crystal	system	functional	remark	result
gaseous SnH(vinyl)	name: hydrido(vinyl)tin	B2GP-PLYP-D3(BJ)//ωB97X-D3(BJ)	not checked against measurements	ionization energy without geometry relaxation 8.45 eV; adiabatic IE with rearrangement upon ionization 6.53 eV; VEA 0.93 eV; electron affinity E(optimized neutral) − E(optimized anion) 1.03 eV; VDE of the anion 1.01 eV
gaseous Sb(CF3)3	name: tris(trifluoromethyl)antimony	ωB97M-V//ωB97X-D3(BJ)	not checked against measurements	ionization energy without geometry relaxation 10.78 eV; adiabatic IE 10.08 eV; VEA 0.30 eV; electron affinity E(optimized neutral) − E(optimized anion) 1.38 eV; VDE of the anion 3.12 eV